* interface between Au(111) and HfSiO4(100) (zircon structure): r2SCAN+rVV10 with HSE06 band edges barrier height Φ_Bn 3.01 eV